Simulation summary

compound; space group; system; functional; result
Hf₄N₂AsTe; P6̄m2, No. 187; in the Hf₄C₂AsTe lattice; r2SCAN meta-GGA; "mean nearest-neighbor separation 2.448 angstrom; mean bond length between the N site and its 6 nearest neighbours 2.313 angstrom"
NiRu₃Mo₂; P3m1, No. 156; strained +2.25% in shear between [112̄0] and [11̄00]; r2SCAN meta-GGA; "mean nearest-neighbor separation 2.623 angstrom; shortest Ru–neighbor distance in the first coordination shell 2.566 angstrom; longest center-to-vertex distance in the Ru coordination polyhedron 2.747 angstrom"
SrCa4O5; C2/m; +1.6% biaxial strain in the (001) plane, other dimensions held; r2SCAN meta-GGA; "mean nearest-neighbor separation 2.394 angstrom; shortest Ca–neighbor distance in the first coordination shell 2.354 angstrom; longest center-to-vertex distance in the Ca coordination polyhedron 2.486 angstrom"
PdPtRhY; Pmmm, No. 47; in the ScRhPtPd lattice; r2SCAN meta-GGA; "mean nearest-neighbor separation 2.778 angstrom; mean bond length between the Y site and its 12 nearest neighbours 2.792 angstrom"
FeVSb; P6₃/mmc, No. 194; uniaxial strain ∥ [11̄00]: +3%, transverse dimensions constant; DFT (PBEsol); "mean nearest-neighbor separation 2.557 angstrom; shortest Sb–neighbor distance in the first coordination shell 2.536 angstrom; longest center-to-vertex distance in the Sb coordination polyhedron 2.877 angstrom"
ZnScPO; P4/nmm, No. 129; in the YZnPO lattice; r2SCAN meta-GGA; "mean nearest-neighbor separation 2.314 angstrom; mean bond length between the Sc site and its 4 nearest neighbours 2.148 angstrom"
NiZnP; I4/mmm, No. 139; in the MgNiP lattice; r2SCAN meta-GGA; "mean nearest-neighbor separation 2.452 angstrom; mean bond length between the Zn site and its 9 nearest neighbours 2.654 angstrom"
tetragonal PTO; -; uniaxial strain ∥ [100]: +2%, transverse dimensions constant; r2SCAN meta-GGA; "mean nearest-neighbor separation 1.985 angstrom; longest center-to-vertex distance in the O coordination polyhedron 2.009 angstrom"